Calculated properties

Q: What does r²SCAN+rVV10 give for Fm-3m Al(111) on Cmcm NbB(111)?
A: The work of separation W_sep is 3.28 J/m2, the minimum interfacial distance is 2.20 Å and the contact potential difference Φ(Al) − Φ(NbB) is -0.09 eV.